Relaxed structures from a DFT study of these cases:
- C on O's site with added H near the interface of amorphous SiO2 on amorphous InGaZnO4
- C on O's site near the interface of amorphous SiO2 on amorphous InGaZnO4

They can include metastable forms and reference structures, such as a clean host or a free molecule. Learned potentials proposed many of the starting structures, and made any amorphous part.

A periodic cell (CGa20HIn20O149Si35Zn20, charge +2, net moment 1 μB), relaxed in r2SCAN:
246
Lattice="11 0 0 0 11 0 0 0 26.3236" pbc="T T T"
O 6.835 4.548 0.044
Si 9.262 10.123 0.134
O 7.566 9.996 0.188
O 4.593 10.3 0.347
O 6.642 1.912 0.427
O 9.692 0.581 0.547
O 4.569 3.792 0.581
Zn 0.419 5.797 0.598
O 1.492 7.489 0.551
Zn 8.767 2.191 0.681
O 2.022 2.57 0.722
Ga 6.245 0.177 0.775
O 1.877 10.436 0.799
In 5.395 5.824 0.947
O 9.527 6.02 1.082
O 6.692 7.458 1.202
O 9.941 9.053 1.183
Zn 2.95 3.95 1.921
Ga 0.809 8.82 1.88
In 8.666 7.579 2.052
In 1.728 1.074 2.156
O 9.046 3.201 2.292
O 1.027 4.817 2.269
Zn 4.489 9.498 2.474
O 6.084 10.903 2.567
O 4.303 5.468 2.698
O 2.496 8.535 2.834
Ga 10.643 3.722 2.966
O 3.406 0.008 3.162
O 6.051 2.995 3.18
O 10.777 7.582 3.175
O 0.616 10.384 3.158
O 3.146 2.609 3.335
O 0.508 2.179 3.525
Zn 7.866 2.566 3.647
Zn 3.525 7.064 3.592
In 4.936 1.339 3.777
Ga 5.581 4.637 3.812
O 8.099 8.623 3.838
Zn 0.708 6.034 3.935
O 7.09 5.73 4.005
O 5.01 8.301 3.981
Ga 2.183 9.958 4.127
Zn 7.248 10.368 4.088
O 8.489 0.848 4.406
O 10.254 4.678 4.582
In 10.63 0.652 4.701
Zn 6.643 7.496 4.69
O 2.377 6.244 4.925
Ga 2.496 2.317 5.037
In 9.912 8.304 4.952
O 5.714 10.957 5.324
O 1.863 0.612 5.356
O 4.857 4.809 5.494
In 8.309 5.127 5.629
O 4.342 2.18 5.724
O 7.331 3.211 5.659
O 2.691 9.066 5.658
Zn 4.796 9.182 5.804
O 10.845 9.883 5.844
O 1.89 3.657 6.164
Ga 3.163 5.037 6.194
O 0.216 7.072 6.192
Zn 10.896 3.747 6.293
O 8.617 7.177 6.262
O 10.21 1.92 6.356
In 8.063 1.341 6.511
Ga 1.949 7.582 6.486
Ga 5.623 3.515 6.703
O 6.105 7.883 6.659
Ga 4.711 0.777 6.958
O 8.252 10.279 6.964
In 2.03 10.535 7.241
O 9.521 4.831 7.399
O 3.189 6.462 7.384
O 4.291 10.067 7.534
O 6.657 4.919 7.64
Ga 7.6 8.629 7.559
O 6.151 1.708 7.655
Ga 10.094 6.729 7.654
Zn 10.07 9.919 7.657
O 3.047 1.245 7.939
O 4.078 3.978 7.891
Zn 5.35 6.566 7.933
O 1.697 8.618 8.194
Zn 10.483 1.718 8.387
Ga 2.595 2.922 8.42
O 0.398 0.032 8.502
O 8.566 2.177 8.479
O 9.308 8.244 8.53
Ga 8.01 3.995 8.613
O 0.749 3.223 8.681
O 0.462 6.16 8.854
O 6.88 9.135 9.235
In 2.408 6.928 9.391
Ga 6.694 1.369 9.504
O 4.488 7.556 9.46
Ga 10.906 4.588 9.596
In 4.803 9.582 9.57
Zn 4.933 4.103 9.807
O 6.688 3.245 9.899
Zn 1.033 9.559 9.937
O 9.07 4.73 9.992
O 5.13 0.55 10.073
O 3.261 2.927 10.226
In 8.466 9.391 10.532
O 3.622 5.519 10.598
O 6.463 6.051 10.601
O 2.866 10.029 10.738
O 7.808 0.596 10.846
O 10.397 10.128 10.815
In 3.297 1.025 11.036
O 1.471 7.889 11.112
O 9.963 2.318 11.298
O 0.702 4.785 11.264
Ga 8.113 5.749 11.251
Ga 4.925 6.732 11.262
Zn 2.555 4.173 11.512
In 7.941 2.638 11.68
O 9.229 7.144 11.717
Ga 10.721 0.687 11.757
O 1.403 1.407 12.009
O 4.758 8.422 12.065
O 5.881 2.52 12.306
In 0.306 6.654 12.274
Zn 10.807 3.571 12.519
O 7.528 9.214 12.466
O 7.876 4.539 12.628
In 2.719 8.857 12.693
Zn 7.969 0.089 13.026
O 3.771 1.167 13.125
O 4.713 5.705 13.157
O 9.948 10.78 13.31
O 2.261 6.78 13.423
Zn 8.458 7.83 13.415
Ga 5.706 9.316 13.42
Si 5.303 1.575 13.524
O 2.601 4.104 13.452
O 6.084 0.138 13.56
O 10.529 5.235 13.622
In 6.124 4.22 13.743
O 8.34 1.895 13.779
Si 3.231 5.562 13.918
O 1.379 9.997 13.852
In 2.035 1.98 14.008
O 10.495 8.153 13.965
O 10.947 2.421 14.08
Si 10.856 9.829 14.243
O 4.048 9.349 14.456
O 6.641 8.383 14.728
Si 9.51 2.286 14.832
O 5.392 2.592 14.771
H 10.721 7.691 14.795
Si 9.822 5.173 15.066
O 7.034 5.699 15.098
C 8.361 6.305 15.121
O 9.159 3.763 15.425
O 3.535 5.623 15.51
Si 6.991 7.26 15.761
O 10.266 9.863 15.752
O 2.259 2.159 15.97
Si 4.034 9.79 16.036
O 9.679 1.35 16.123
O 10.878 5.724 16.152
O 5.356 10.683 16.291
O 2.732 10.627 16.487
Si 9.448 10.884 16.737
O 7.856 10.623 16.76
O 4.158 8.51 17.02
Si 2.509 1.115 17.148
O 4.502 3.826 17.115
Si 3.521 5.093 17.051
O 6.456 7.264 17.231
Si 6.451 0.198 17.355
O 6.345 1.813 17.473
O 1.986 4.85 17.515
Si 0.502 5.488 17.638
Si 5.007 2.581 18.011
Si 5.012 7.551 17.987
O 3.809 1.495 18.052
O 4.188 6.18 18.063
O 1.261 1.089 18.161
O 10.04 10.71 18.212
O 0.571 6.985 18.256
O 10.523 4.539 18.503
O 6.233 10.594 18.843
Si 10.976 0.742 19.046
O 10.056 2.05 19.296
O 5.506 8.15 19.401
O 5.359 3.152 19.484
Si 1.07 7.404 19.732
O 2.524 8.127 19.671
Si 10.298 3.562 19.787
Si 5.67 9.665 20.025
O 0.427 0.064 20.426
O 3.083 4.109 20.405
O 0.052 8.439 20.45
O 4.159 10.011 20.501
O 1.215 6.049 20.586
O 0.623 3.527 20.703
Si 4.653 3.907 20.712
O 9.055 4.08 20.703
O 5.248 5.402 20.936
Si 3.203 8.806 20.993
Si 1.724 4.614 21.105
Si 0.51 9.739 21.331
O 6.562 9.769 21.358
O 3.959 7.64 21.834
O 2.017 9.459 21.865
O 4.843 3.047 22.064
Si 4.971 6.424 22.158
Si 8.738 3.958 22.287
O 7.438 3.041 22.536
O 6.411 7.033 22.519
O 10.62 9.953 22.632
O 1.908 4.761 22.696
O 5.92 0.86 22.912
O 8.837 8.071 22.904
Si 6.578 10.384 22.882
Si 6.002 2.458 23.021
O 10.061 3.412 23.037
O 8.473 5.422 22.987
O 8.151 10.615 23.217
Si 7.817 6.884 23.256
O 4.359 5.556 23.41
Si 9.318 9.535 23.442
Si 2.892 5.053 23.93
O 5.885 9.436 23.98
O 5.703 2.928 24.545
Si 10.493 3.423 24.603
O 0.666 2.327 24.804
O 2.909 3.669 24.785
O 2.347 6.323 24.795
O 7.567 6.905 24.874
O 9.677 9.514 25.013
O 2.804 9.083 25.139
O 2.943 0.917 25.212
O 10.848 4.915 25.202
Si 2.164 2.365 25.433
O 9.073 3.167 25.387
In 8.674 5.27 25.722
In 6.209 8.418 25.692
Si 2.716 7.569 25.766
Si 3.04 10.467 25.982
Si 5.877 3.233 26.116
O 4.276 7.312 26.274

A periodic cell (CGa20HIn20O149Si35Zn20, charge +1), relaxed in r2SCAN:
246
Lattice="11 0 0 0 11 0 0 0 26.3236" pbc="T T T"
O 6.841 4.537 0.036
Si 9.275 10.095 0.138
O 7.58 9.978 0.176
O 4.67 10.293 0.176
O 6.658 1.892 0.43
O 9.71 0.561 0.52
O 1.502 7.479 0.536
Zn 8.784 2.167 0.64
O 4.58 3.763 0.561
Zn 0.397 5.796 0.592
O 2.065 2.516 0.696
Ga 6.252 0.151 0.761
O 1.971 10.407 0.779
In 5.388 5.813 0.93
O 9.495 6.042 1.03
O 6.608 7.501 1.196
O 9.947 9.036 1.197
Zn 2.971 3.898 1.907
Ga 0.867 8.743 1.9
In 8.594 7.585 1.988
In 1.8 1.006 2.14
O 9.041 3.203 2.245
O 1.047 4.758 2.199
O 6.089 10.815 2.549
O 4.314 5.408 2.679
Zn 4.607 9.375 2.662
O 2.645 8.468 2.837
Ga 10.685 3.637 2.885
O 10.893 7.503 3.112
O 0.69 10.274 3.148
O 6.055 2.923 3.156
O 3.471 10.936 3.176
O 3.129 2.541 3.33
O 0.461 2.049 3.386
Zn 7.874 2.474 3.563
Zn 3.624 6.989 3.672
In 4.965 1.277 3.787
Ga 5.607 4.584 3.788
O 8.136 8.62 3.773
O 7.109 5.665 3.899
Zn 0.79 5.952 3.903
Ga 2.246 9.89 4.131
Zn 7.26 10.314 4.104
O 5.137 8.166 4.171
O 8.495 0.809 4.393
O 10.381 4.559 4.52
In 10.652 0.602 4.67
In 9.964 8.239 4.841
O 2.418 6.175 4.929
Zn 6.841 7.395 4.878
Ga 2.564 2.263 5.072
O 1.864 0.57 5.337
O 5.741 10.882 5.339
In 8.448 4.978 5.412
O 4.88 4.755 5.471
O 7.333 3.184 5.634
O 4.381 2.122 5.705
O 2.711 9.024 5.685
O 10.777 9.842 5.802
O 8.635 6.989 5.928
Zn 4.864 9.062 5.939
O 0.22 7.032 6.123
O 1.942 3.604 6.183
Ga 3.217 5.022 6.249
O 10.239 1.884 6.32
Zn 10.964 3.696 6.323
In 8.095 1.364 6.502
Ga 1.926 7.544 6.498
Ga 5.656 3.527 6.716
O 6.228 7.859 6.894
Ga 4.744 0.74 6.96
O 8.241 10.385 7.143
In 2.049 10.506 7.244
O 9.53 4.776 7.31
O 3.079 6.425 7.42
Ga 10.049 6.645 7.53
O 6.159 1.716 7.646
Zn 10.097 9.847 7.642
O 4.337 10.043 7.584
O 6.66 4.883 7.703
Ga 7.557 8.798 7.772
O 3.05 1.227 7.892
O 4.077 3.941 7.866
O 1.661 8.626 8.195
O 9.258 8.149 8.324
Zn 10.48 1.684 8.373
Ga 2.573 2.9 8.374
Zn 5.755 6.574 8.377
O 0.397 0.008 8.484
O 8.594 2.196 8.46
Ga 8.03 3.976 8.601
O 0.726 3.218 8.655
O 0.424 6.169 8.796
In 2.383 6.917 9.381
Ga 6.66 1.385 9.491
O 4.44 7.594 9.524
O 6.881 9.144 9.467
Ga 10.901 4.61 9.569
In 4.766 9.604 9.676
Zn 4.892 4.051 9.789
O 6.671 3.245 9.907
O 9.065 4.793 9.924
Zn 1 9.571 9.951
O 5.074 0.597 10.063
O 3.205 2.929 10.194
O 6.44 6.169 10.466
O 3.622 5.495 10.575
O 7.76 0.639 10.809
In 8.394 9.552 10.809
O 2.834 10.064 10.785
O 10.375 10.195 10.836
In 3.262 1.062 11.071
O 1.459 7.913 11.098
O 0.669 4.825 11.246
Ga 8.091 5.801 11.17
O 9.902 2.377 11.348
Ga 4.88 6.73 11.31
Zn 2.512 4.181 11.499
O 9.188 7.244 11.603
In 7.874 2.597 11.733
Ga 10.684 0.758 11.783
O 1.363 1.492 12.004
O 4.769 8.447 12.119
In 0.254 6.708 12.248
O 5.834 2.541 12.335
Zn 10.735 3.663 12.542
O 7.81 4.575 12.519
In 2.699 8.899 12.724
O 7.548 9.251 12.748
O 3.728 1.206 13.148
O 4.668 5.718 13.098
O 9.919 10.841 13.334
O 2.561 4.129 13.441
O 2.241 6.816 13.413
Zn 8.441 7.681 13.411
Zn 7.955 0.071 13.545
O 6.024 0.163 13.621
Si 5.255 1.611 13.562
O 10.488 5.314 13.619
Ga 5.68 9.289 13.559
In 6.126 4.274 13.777
O 1.38 10.167 13.823
O 8.305 1.967 13.89
Si 3.201 5.586 13.895
O 10.618 8.232 13.937
In 1.98 1.997 14.023
O 10.914 2.506 14.104
Si 10.875 9.898 14.242
O 3.944 9.401 14.488
O 5.356 2.641 14.793
H 10.844 7.744 14.751
Si 9.502 2.417 14.9
O 6.912 5.731 15.046
C 8.356 6.518 14.984
O 6.327 8.441 15.039
Si 9.737 5.34 15.071
O 9.136 3.896 15.451
O 3.528 5.63 15.487
Si 6.945 7.212 15.801
O 10.283 9.961 15.751
O 2.217 2.096 15.99
O 10.873 5.824 16.126
Si 4.006 9.785 16.08
O 9.698 1.463 16.18
O 5.274 10.77 16.293
O 2.688 10.571 16.599
O 7.832 10.733 16.619
Si 9.433 10.971 16.719
Si 3.489 5.111 17.034
O 4.45 3.832 17.123
O 4.218 8.523 17.064
Si 2.47 1.083 17.192
Si 6.428 0.228 17.307
O 6.476 7.116 17.317
O 6.312 1.835 17.486
O 1.946 4.861 17.476
Si 0.481 5.544 17.6
Si 4.966 2.592 18.015
Si 5.044 7.509 18.003
O 3.768 1.508 18.086
O 4.122 6.191 18.071
O 1.218 1.082 18.211
O 9.944 10.768 18.221
O 0.603 7.026 18.251
O 10.488 4.611 18.478
O 6.3 10.544 18.772
Si 10.9 0.782 19.062
O 10.006 2.116 19.283
O 5.518 8.126 19.426
O 5.35 3.162 19.484
Si 1.118 7.436 19.718
O 2.557 8.182 19.655
Si 10.261 3.632 19.756
Si 5.726 9.655 19.983
O 3.06 4.05 20.406
O 0.093 8.457 20.449
O 0.296 0.104 20.462
O 4.229 10.049 20.477
O 1.288 6.083 20.573
O 0.586 3.58 20.669
Si 4.635 3.908 20.707
O 9.038 4.157 20.701
O 5.176 5.426 20.906
Si 3.239 8.871 20.967
Si 1.72 4.622 21.085
Si 0.517 9.767 21.328
O 6.639 9.788 21.302
O 3.954 7.696 21.84
O 2.055 9.573 21.805
O 4.861 3.066 22.067
Si 4.941 6.45 22.135
Si 8.742 3.985 22.284
O 7.454 3.051 22.518
O 6.407 7.008 22.475
O 1.888 4.747 22.68
O 10.672 9.891 22.671
Si 6.631 10.387 22.831
O 5.962 0.86 22.869
O 8.823 8.062 22.904
Si 6.024 2.456 23.005
O 10.073 3.43 23.012
O 8.462 5.423 23.042
O 8.201 10.621 23.194
Si 7.785 6.894 23.265
O 4.332 5.579 23.387
Si 9.338 9.513 23.448
Si 2.874 5.05 23.91
O 5.937 9.41 23.897
O 5.732 2.902 24.537
Si 10.498 3.423 24.581
O 0.672 2.33 24.786
O 2.914 3.663 24.762
O 2.308 6.313 24.769
O 7.51 6.919 24.876
O 9.683 9.475 25.018
O 2.94 0.898 25.142
O 2.809 9.062 25.091
O 10.84 4.912 25.189
Si 2.178 2.346 25.405
O 9.072 3.155 25.351
In 8.661 5.267 25.67
Si 2.708 7.556 25.732
In 6.136 8.458 25.669
Si 3.087 10.452 25.92
Si 5.894 3.211 26.111
O 4.265 7.273 26.216

A periodic cell (CGa20HIn20O149Si35Zn20, charge +3), relaxed in r2SCAN:
246
Lattice="11 0 0 0 11 0 0 0 26.3236" pbc="T T T"
O 6.827 4.563 0.017
Si 9.266 10.146 0.122
O 7.569 10.019 0.198
O 6.648 1.929 0.432
O 4.56 10.333 0.387
O 9.708 0.595 0.556
O 4.574 3.807 0.591
Zn 0.439 5.819 0.586
O 1.514 7.503 0.554
Zn 8.758 2.19 0.689
O 2.006 2.594 0.733
Ga 6.236 0.197 0.775
O 1.84 10.449 0.797
In 5.405 5.836 0.944
O 9.554 6.016 1.122
O 6.744 7.441 1.197
O 9.952 9.063 1.157
Ga 0.794 8.881 1.843
Zn 2.939 3.987 1.908
In 1.679 1.113 2.15
In 8.698 7.597 2.073
O 9.053 3.198 2.3
O 1.019 4.855 2.278
Zn 4.42 9.575 2.418
O 6.053 10.965 2.57
O 4.27 5.519 2.678
O 2.407 8.589 2.849
Ga 10.623 3.78 2.975
O 3.346 0.065 3.161
O 6.016 3.047 3.173
O 10.72 7.644 3.204
O 0.563 10.465 3.158
O 3.129 2.673 3.336
Zn 3.455 7.107 3.544
O 0.529 2.263 3.595
Zn 7.829 2.636 3.642
In 4.885 1.397 3.767
Ga 5.529 4.68 3.803
O 8.075 8.672 3.849
Zn 0.662 6.09 3.911
O 4.923 8.372 3.894
O 7.04 5.785 3.999
Ga 2.128 10.017 4.135
Zn 7.215 10.426 4.071
O 8.459 0.905 4.403
O 10.187 4.756 4.572
Zn 6.542 7.57 4.551
In 10.592 0.702 4.696
O 2.325 6.293 4.908
Ga 2.394 2.371 4.999
In 9.878 8.36 4.99
O 5.658 0.006 5.307
O 1.829 0.651 5.39
O 4.791 4.857 5.477
O 7.281 3.279 5.64
In 8.219 5.232 5.65
O 4.263 2.226 5.722
O 2.654 9.12 5.657
Zn 4.727 9.242 5.752
O 10.833 9.943 5.868
O 1.823 3.691 6.193
Ga 3.093 5.075 6.17
O 0.179 7.11 6.219
Zn 10.822 3.834 6.261
O 10.19 1.977 6.352
O 8.584 7.296 6.368
In 8.028 1.417 6.483
Ga 1.914 7.636 6.466
O 6.031 7.933 6.529
Ga 5.557 3.558 6.669
Ga 4.641 0.809 6.918
O 8.228 10.34 6.943
In 1.97 10.577 7.278
O 9.458 4.916 7.369
O 3.153 6.508 7.355
Ga 7.555 8.656 7.417
O 4.259 10.105 7.534
O 6.091 1.753 7.595
O 6.601 5.007 7.579
Ga 10.128 6.75 7.722
Zn 10.036 10.006 7.655
Zn 5.287 6.63 7.82
O 4.022 4.015 7.875
O 3.001 1.27 7.999
O 1.65 8.666 8.193
Zn 10.433 1.817 8.343
O 8.517 2.328 8.417
Ga 2.528 2.968 8.404
O 0.321 0.093 8.631
Ga 7.963 4.136 8.57
O 9.44 8.322 8.579
O 0.708 3.26 8.784
O 0.463 6.092 8.902
O 6.904 9.055 9.126
Ga 6.623 1.446 9.386
In 2.389 6.952 9.358
O 4.495 7.547 9.425
In 4.853 9.572 9.53
O 6.592 3.316 9.842
Zn 4.83 4.139 9.778
Ga 10.86 4.58 9.782
O 9 4.854 9.979
Zn 0.993 9.601 10.006
O 5.161 0.538 10.082
O 3.198 2.985 10.23
In 8.577 9.153 10.376
O 7.88 0.745 10.582
O 3.581 5.537 10.611
O 6.505 6.05 10.683
O 2.87 10.045 10.774
In 3.304 1.052 10.963
O 1.473 7.917 11.025
O 10.349 10.227 11.084
O 10.03 2.621 11.18
Ga 4.932 6.704 11.222
Ga 8.152 5.867 11.336
Ga 10.756 0.967 11.428
In 7.966 2.735 11.448
Zn 2.386 4.237 11.485
O 0.524 4.918 11.505
O 9.252 7.322 11.662
O 1.419 1.467 11.939
O 4.757 8.35 12.048
O 7.339 9.273 12.129
Zn 7.596 0.154 12.431
O 6.038 2.394 12.373
In 0.363 6.89 12.412
O 8.069 4.495 12.635
In 2.766 8.788 12.635
Zn 10.291 3.995 12.774
O 3.735 1.16 13.064
O 4.861 5.595 13.203
O 2.441 6.691 13.269
Zn 8.692 8.498 13.261
O 8.652 1.479 13.382
O 2.679 4.086 13.405
Ga 5.759 9.146 13.409
Si 5.267 1.469 13.529
O 6.018 0.013 13.573
O 0.857 8.773 13.659
In 6.188 4.08 13.79
O 10.239 5.822 13.835
O 10.834 0.195 13.894
In 1.999 2.142 13.903
Si 3.35 5.508 13.892
O 10.867 2.77 14.133
Si 10.538 9.595 14.06
Si 9.905 1.502 14.391
O 6.981 8.022 14.392
O 4.09 9.211 14.449
O 5.317 2.48 14.771
O 8.14 3.5 15.279
O 7.182 5.491 15.321
C 8.317 4.676 15.444
Si 9.845 5.806 15.381
O 3.514 5.595 15.502
Si 7.356 7.153 15.685
O 2.164 2.125 15.88
O 9.009 7.167 15.876
O 10.192 9.605 15.858
O 9.697 1.182 15.968
Si 4.042 9.721 16.017
H 9.916 8.695 16.131
O 0.095 5.42 16.246
O 2.726 10.6 16.328
O 5.378 10.595 16.271
O 7.841 10.56 16.815
Si 9.406 10.845 16.8
Si 2.492 1.076 17.029
O 4.584 3.78 17.033
Si 3.646 5.078 17.037
O 6.55 7.452 16.999
O 4.128 8.495 17.063
Si 6.419 0.153 17.368
O 6.351 1.766 17.448
O 2.177 4.835 17.68
Si 0.652 5.347 17.765
O 3.798 1.454 17.92
Si 5.16 7.561 17.882
Si 5.003 2.534 17.961
O 4.449 6.133 17.97
O 1.267 1.005 18.073
O 10.058 10.661 18.23
O 0.543 6.879 18.295
O 10.662 4.382 18.584
O 6.193 10.607 18.864
Si 0.057 0.664 19.053
O 5.653 8.113 19.317
O 10.123 1.941 19.366
O 5.293 3.085 19.452
O 2.508 7.976 19.693
Si 1.032 7.312 19.777
Si 10.373 3.445 19.881
Si 5.684 9.603 20.013
O 4.149 9.875 20.448
O 0.576 10.958 20.385
O 3.103 4.152 20.451
O 0.037 8.381 20.47
O 1.113 5.951 20.63
Si 4.666 3.86 20.712
O 9.096 3.989 20.719
O 0.684 3.402 20.815
O 5.348 5.315 20.954
Si 3.214 8.677 20.985
Si 1.73 4.564 21.174
Si 0.557 9.665 21.344
O 6.548 9.734 21.358
O 4.004 7.532 21.807
O 2.044 9.322 21.888
O 4.838 2.981 22.052
Si 5.037 6.346 22.163
Si 8.744 3.93 22.302
O 6.448 7.012 22.53
O 7.429 3.038 22.557
O 10.65 9.964 22.616
O 1.922 4.763 22.751
O 5.929 0.833 22.922
O 8.512 5.417 22.947
O 8.877 8.07 22.89
Si 6.592 10.362 22.876
Si 5.998 2.43 23.03
O 10.059 3.386 23.063
Si 7.869 6.872 23.245
O 8.17 10.61 23.168
O 4.411 5.499 23.422
Si 9.341 9.542 23.42
Si 2.935 5.045 23.96
O 5.922 9.419 23.992
O 5.682 2.902 24.55
Si 10.498 3.431 24.622
O 0.67 2.333 24.817
O 2.931 3.664 24.815
O 2.408 6.325 24.817
O 7.633 6.901 24.867
O 9.675 9.547 24.997
O 2.811 9.097 25.146
O 2.935 0.926 25.227
O 10.859 4.927 25.208
Si 2.163 2.373 25.445
O 9.082 3.184 25.416
In 6.273 8.401 25.691
In 8.691 5.277 25.764
Si 2.746 7.585 25.778
Si 3.021 10.479 25.992
Si 5.872 3.241 26.112
O 4.307 7.352 26.296

A periodic cell (CGa20HIn20O149Si35Zn20, charge +3), relaxed in r2SCAN:
246
Lattice="11 0 0 0 11 0 0 0 26.3236" pbc="T T T"
O 6.846 4.544 0.036
Si 9.284 10.131 0.117
O 7.587 10 0.191
O 6.657 1.907 0.426
O 4.572 10.31 0.381
O 1.525 7.488 0.545
O 9.724 0.581 0.55
O 4.583 3.79 0.581
Zn 0.449 5.808 0.579
Zn 8.767 2.173 0.67
O 2.02 2.579 0.722
Ga 6.246 0.173 0.768
O 1.851 10.433 0.787
In 5.41 5.817 0.945
O 9.564 5.999 1.121
O 6.743 7.427 1.194
O 9.961 9.047 1.155
Ga 0.807 8.864 1.837
Zn 2.943 3.97 1.904
In 1.685 1.097 2.139
In 8.701 7.583 2.061
O 9.044 3.187 2.281
O 1.023 4.837 2.268
Zn 4.433 9.554 2.428
O 6.057 10.943 2.563
O 4.27 5.5 2.676
O 2.432 8.575 2.837
Ga 10.619 3.764 2.953
O 0.575 10.443 3.146
O 3.356 0.051 3.154
O 6.017 3.032 3.175
O 10.734 7.628 3.189
O 3.132 2.658 3.336
Zn 3.47 7.093 3.547
O 0.518 2.243 3.562
Zn 7.831 2.609 3.63
In 4.891 1.38 3.764
Ga 5.525 4.663 3.808
O 8.07 8.649 3.838
Zn 0.668 6.072 3.895
O 4.939 8.353 3.92
O 7.033 5.766 4
Ga 2.136 10.002 4.125
Zn 7.213 10.401 4.067
O 8.457 0.881 4.393
O 10.188 4.739 4.552
Zn 6.559 7.547 4.595
In 10.594 0.69 4.679
O 2.323 6.29 4.903
Ga 2.413 2.361 5.005
In 9.873 8.341 4.967
O 5.66 10.995 5.306
O 1.831 0.644 5.372
O 4.787 4.848 5.484
O 7.282 3.25 5.646
In 8.225 5.194 5.636
O 4.274 2.223 5.724
O 2.647 9.109 5.652
Zn 4.736 9.228 5.763
O 10.81 9.93 5.845
O 1.826 3.688 6.177
Zn 10.829 3.812 6.23
Ga 3.087 5.073 6.165
O 0.168 7.102 6.207
O 10.188 1.967 6.332
O 8.572 7.252 6.329
In 8.022 1.379 6.476
Ga 1.901 7.627 6.46
O 6.032 7.916 6.581
Ga 5.554 3.549 6.681
Ga 4.643 0.807 6.923
O 8.199 10.316 6.957
In 1.975 10.579 7.257
O 9.47 4.878 7.37
O 3.122 6.493 7.365
Ga 7.551 8.638 7.48
O 4.238 10.104 7.522
O 6.1 1.725 7.608
O 6.615 4.978 7.577
Zn 10.022 9.989 7.637
Ga 10.068 6.763 7.678
Zn 5.255 6.612 7.848
O 4.041 4.025 7.906
O 3 1.282 7.985
O 1.632 8.661 8.186
Zn 10.463 1.793 8.328
O 8.536 2.238 8.422
Ga 2.558 2.972 8.444
Ga 7.965 4.037 8.524
O 9.327 8.318 8.545
O 0.331 0.075 8.56
O 0.718 3.262 8.789
O 0.386 6.168 8.908
O 6.844 9.064 9.186
Ga 6.615 1.399 9.415
In 2.332 6.973 9.366
O 4.436 7.562 9.436
In 4.779 9.589 9.536
Ga 10.831 4.611 9.691
O 6.609 3.266 9.814
Zn 4.873 4.196 9.818
O 8.966 4.73 9.971
Zn 0.995 9.618 9.966
O 5.124 0.543 10.088
O 3.222 2.996 10.264
In 8.509 9.274 10.407
O 3.452 5.582 10.626
O 6.279 5.89 10.622
O 7.831 0.685 10.678
O 2.844 10.071 10.732
In 3.286 1.067 11.013
O 10.354 10.166 10.97
O 1.439 7.947 11.09
Ga 7.988 5.783 11.192
Ga 4.807 6.742 11.24
O 9.945 2.453 11.338
O 0.5 4.889 11.422
In 7.895 2.748 11.491
Zn 2.37 4.219 11.503
O 9.072 7.226 11.509
Ga 10.735 0.82 11.626
O 1.39 1.473 12.005
O 4.739 8.431 12.038
O 5.895 2.475 12.292
In 0.211 6.839 12.304
O 7.445 9.37 12.321
Zn 7.654 0.258 12.608
O 7.879 4.551 12.586
Zn 10.44 3.821 12.687
In 2.727 8.853 12.668
O 3.711 1.215 13.111
O 4.668 5.741 13.176
Zn 8.525 8.078 13.222
O 2.211 6.808 13.442
Ga 5.739 9.257 13.399
Si 5.245 1.573 13.523
O 2.535 4.163 13.452
O 5.981 0.11 13.591
O 10.219 0.126 13.575
O 8.332 1.82 13.636
O 10.366 8.343 13.61
In 6.082 4.221 13.69
O 10.16 5.544 13.743
Si 3.186 5.599 13.936
O 1.466 9.901 13.907
In 1.991 2.118 13.97
O 10.836 2.661 14.173
Si 10.931 9.726 14.244
Si 9.714 1.518 14.398
O 6.882 7.942 14.363
O 4.195 9.158 14.534
O 5.362 2.598 14.749
O 6.926 5.386 15.257
Si 9.963 5.723 15.293
O 3.523 5.619 15.535
Si 6.662 6.892 15.523
H 9.15 6.884 15.727
O 10.294 9.713 15.742
O 2.227 2.224 15.936
O 9.683 1.198 15.973
C 8.831 4.299 16.095
Si 4.071 9.751 16.065
O 0.231 5.433 16.179
O 5.445 10.549 16.341
O 2.804 10.7 16.342
Si 9.503 10.755 16.721
O 8.394 3.537 16.783
O 7.915 10.529 16.815
O 6.345 7.426 16.951
Si 2.546 1.147 17.07
O 4.668 3.815 17.064
Si 3.651 5.048 17.063
O 4.016 8.551 17.157
Si 6.518 0.127 17.393
O 6.4 1.744 17.454
O 2.19 4.728 17.685
Si 0.709 5.344 17.743
O 3.846 1.512 17.973
Si 5.081 2.549 17.982
O 4.332 6.149 18.043
Si 5.018 7.586 17.961
O 1.319 1.061 18.104
O 10.133 10.653 18.18
O 0.653 6.876 18.259
O 10.645 4.424 18.529
O 6.29 10.608 18.905
Si 0.069 0.677 19.02
O 10.128 1.966 19.306
O 5.653 8.124 19.336
O 5.395 3.116 19.465
Si 1.108 7.326 19.75
O 2.578 8.007 19.698
Si 10.386 3.462 19.833
Si 5.732 9.619 20.038
O 3.145 4.116 20.429
O 0.096 8.385 20.434
O 0.553 10.989 20.38
O 4.201 9.913 20.473
O 1.191 5.959 20.595
O 0.708 3.424 20.748
Si 4.713 3.871 20.711
O 9.121 4.002 20.693
O 5.348 5.347 20.955
Si 3.252 8.721 21.004
Si 1.773 4.557 21.138
Si 0.571 9.683 21.317
O 6.592 9.713 21.387
O 4.024 7.57 21.838
O 2.064 9.372 21.871
O 4.88 2.994 22.052
Si 5.044 6.366 22.177
Si 8.775 3.93 22.28
O 7.468 3.026 22.538
O 6.46 7.015 22.55
O 10.662 9.945 22.595
O 1.948 4.742 22.72
O 5.958 0.832 22.919
O 8.529 5.413 22.927
O 8.891 8.064 22.893
Si 6.62 10.361 22.896
Si 6.037 2.43 23.025
O 10.093 3.391 23.04
Si 7.888 6.863 23.248
O 8.195 10.607 23.198
O 4.417 5.504 23.423
Si 9.366 9.532 23.422
Si 2.941 5.033 23.945
O 5.932 9.428 24.009
O 5.722 2.909 24.542
Si 10.514 3.418 24.606
O 0.683 2.319 24.804
O 2.941 3.651 24.799
O 2.401 6.311 24.799
O 7.656 6.882 24.87
O 9.712 9.533 24.996
O 2.822 9.08 25.137
O 2.95 0.911 25.22
O 10.869 4.91 25.204
Si 2.177 2.358 25.434
O 9.092 3.163 25.389
In 6.282 8.381 25.688
In 8.704 5.253 25.766
Si 2.753 7.566 25.764
Si 3.034 10.462 25.984
Si 5.889 3.227 26.112
O 4.314 7.324 26.278
